Simulation summary

Compound	System	Method	Remark	Energy of the heaped or upright form less the flat-lying form [eV]
a 6-atom Fe cluster on bare TiN(111), ending in Ti	unreacted with the surface	DFT (PBEsol)	the same calculation in r2SCAN+rVV10 missed its lab check; the slab's magnetism may be an artefact; its magnetic state differs between methods	0.43
a 2-atom Cu cluster on α-cristobalite SiO2(101) with 4.9 Si-H per nm²	unreacted with the surface	HSE06+D3(BJ)//r2SCAN+rVV10	the same calculation in r2SCAN+rVV10 missed its lab check	-0.09
Rh_5/ML-MoS2 (ML = monolayer)	unreacted with the surface	DFT (PBEsol)	the same calculation in r2SCAN+rVV10 missed its lab check	0.08
6-atom Zn nucleus on H-terminated Si(111) (1 H per top Si)	unreacted with the surface	DFT (PBEsol)	the same calculation in r2SCAN+rVV10 missed its lab check; a larger cell may hold a lower, longer shape; rests on an intact structure that is metastable against reacting with the surface	-0.08
cluster of 5 copper atoms on the (0001) face of α-Al2O3 fluorinated with 15.3 bridging fluorine atoms per square nanometer	unreacted with the surface	r2SCAN+rVV10	this method missed its lab check; the program warned about an electronic state	-0.05
silver cluster (n = 6) on a bare TaN(100) substrate in the distorted cubic phase	unreacted with the surface	RPBE	the same calculation in r2SCAN+rVV10 missed its lab check; a soft, vacancy-free slab, unlike the real crystal	0.27
5-atom Al cluster on Ru(0001), with a full layer of H in fcc hollows	unreacted with the surface	RPBE	the same calculation in r2SCAN+rVV10 missed its lab check; a larger cell may hold a lower, longer shape; rests on an intact structure that is metastable against reacting with the surface	0.17
silver cluster containing 5 atoms, supported on copper(100)	unreacted with the surface	r2SCAN+rVV10	this method missed its lab check; a larger cell may hold a lower, longer shape	0.71
adsorbed titanium cluster of 6 atoms on clean TaC(100)	unreacted with the surface	RPBE	the same calculation in r2SCAN+rVV10 missed its lab check; its magnetic state differs between methods	0.68